First-principles data

With RPBE on r2SCAN geometries, we obtain for a recoiling S atom in MoS$_{2}$ (2H polytype, bonded to 3 Mo, 150-atom cell at 0 K, at r2SCAN+rVV10's lattice, kicked along [-1 0.04 0.96 0.42], 4° from pointing at a bonded neighbour, on a line that passes 0.2 Å from the Mo atom 2.4 Å ahead, one trajectory after a recoil of 24.8 eV) (remark: not checked against measurements) a trajectory's peak potential energy above that of the defect-free crystal of 19.24 eV.
Calculations on a recoiling Ga atom in GaSb (#216) (bonded to 4 Sb, 144-atom cell at 0 K, kicked along [1 1 0.17], 28° from pointing at a bonded neighbour, on a line that passes 0.5 Å from the Ga atom 4.3 Å ahead, one trajectory after a recoil of 11.9 eV) with DFT (r2SCAN) (remark: not checked against measurements) yield a trajectory's peak potential energy above that of the defect-free crystal of 9.91 eV.
With r2SCAN molecular dynamics, we obtain for a recoiling O atom in InGaZnO$_{4}$ (layered, Ga/Zn-ordered structure, axes b < a < c, bonded to 3 In and 1 Zn, 182-atom cell at 0 K, kicked along [-0.74 1 -0.52], 51° from pointing at a bonded neighbour, on a line that passes 0.7 Å from the Ga atom 3.8 Å ahead, one trajectory after a recoil of 17.2 eV) (remark: may be off, as a trajectory didn't conserve energy well; may depend on the k-points and the cell's size) an excess potential energy over the defect-free crystal at t = 312.18 fs of 9.97 eV and an excess potential energy over the defect-free crystal at t = 469.68 fs of 8.95 eV.
Calculations on a recoiling Se atom in WSe$_{2}$ (2H polytype, bonded to 3 W, 150-atom cell at 0 K, at r2SCAN+rVV10's lattice, kicked about 3° off [10-10], 65° from pointing at a bonded neighbour, on a line that passes 1.5 Å from the W atom 3.9 Å ahead, one trajectory after a recoil of 51.4 eV) with r2SCAN molecular dynamics yield an excess potential energy over the defect-free crystal at t = 62.08 fs of 22.94 eV, an excess potential energy over the defect-free crystal at t = 94.17 fs of 35.46 eV, an excess potential energy over the defect-free crystal at t = 140.08 fs of 40.49 eV, an excess potential energy over the defect-free crystal at t = 208.18 fs of 32.61 eV, an excess potential energy over the defect-free crystal at t = 308.52 fs of 35.29 eV and an excess potential energy over the defect-free crystal at t = 464.94 fs of 28.06 eV.
Calculations on a recoiling O atom in HfO2 (monoclinic baddeleyite structure, axes a < b < c, β = 99°, bonded to 3 Hf, 192-atom cell at 0 K, kicked about 3° off [001], 69° from pointing at a bonded neighbour, on a line that passes 1.0 Å from the O atom 2.6 Å ahead, one trajectory after a recoil of 24.8 eV) with RPBE on r2SCAN geometries (remark: not checked against measurements; may be off, as a trajectory didn't conserve energy well) yield a trajectory's peak potential energy above that of the defect-free crystal of 19.16 eV.
With DFT (r2SCAN), we obtain for a recoiling N atom in Si$_{2}$N$_{2}$O (sinoite structure, axes c < b < a, bonded to 3 Si, 200-atom cell at 0 K, kicked along [-0.36 -1 0.1], 69° from pointing at a bonded neighbour, on a line that passes 0.2 Å from the O atom 4.1 Å ahead, one trajectory after a recoil of 17.2 eV) (remark: not checked against measurements) a trajectory's peak potential energy above that of the defect-free crystal of 15.61 eV.
Calculations on a recoiling As atom in InGaAs$_{2}$ (CuAu-ordered zinc blende structure, bonded to 2 Ga and 2 In, 144-atom cell at 0 K, kicked along [1 -0.15 -0.7], 42° from pointing at a bonded neighbour, on a line that passes 1.1 Å from the As atom 4.2 Å ahead, one trajectory after a recoil of 15.7 eV) with r2SCAN molecular dynamics yield an excess potential energy over the defect-free crystal at t = 61.71 fs of 8.88 eV, an excess potential energy over the defect-free crystal at t = 89.68 fs of 9.12 eV, an excess potential energy over the defect-free crystal at t = 133.34 fs of 11.34 eV, an excess potential energy over the defect-free crystal at t = 200.84 fs of 11.73 eV, an excess potential energy over the defect-free crystal at t = 304.04 fs of 11.72 eV and an excess potential energy over the defect-free crystal at t = 451.29 fs of 10.18 eV.